Calculated properties

MgCdSe2 (Cm), (010) surface, 4.3 Å film by HSE -> ionisation energy 6.7 eV